LDA on r2SCAN+rVV10 geometries run on free-standing rutile (P42/mnm) TiO2(001) slab with 10 cation layers, 2 by 2 cell, each surface having taken up 12 H2O for every 84 Å² (remark: not checked against measurements; these methods wrongly put other TiO2 phases below rutile) finished: total energy minus the energies of bulk rutile (P42/mnm) and isolated H2O at 0 K = -414.6 meV per cation
r2SCAN+rVV10 run on free-standing rutile (P42/mnm) GeO2(110) slab with 4 cation layers, 2 by 1 cell, each surface having taken up 4 H2O for every 36 Å² (remark: not checked against measurements) finished: total energy minus the energies of bulk rutile (P42/mnm) and isolated H2O at 0 K = -200.6 meV per cation